Calculated properties

BaHg2Pb2 (I4/mmm), element: Ba
functional: PBEsol, harmonic
Ba RMS thermal displacement per Cartesian direction at 298 K from PBEsol: 0.147 Å

Ba3SnO (P63/m), element: Ba
functional: PBEsol, harmonic
Ba RMS thermal displacement per Cartesian direction at 298 K from PBEsol: 0.138 Å

Li4BaAl (R-3m), element: Ba
functional: PBEsol, harmonic
Ba RMS thermal displacement per Cartesian direction at 298 K from PBEsol: 0.179 Å